## NbSi (space group Pnma)
LDA results
formation enthalpy: -0.62 eV/atom

## CdTa2C (space group P63/mmc)
r2SCAN results
formation enthalpy: -0.41 eV/atom